We ran DFT-r2SCAN on fergusonite NbLaO₄ (+2.25% shear deformation between [100] and [010]) (remark: doubtful) and found that its hole mass (harmonic mean over directions) is 1.857 m_e.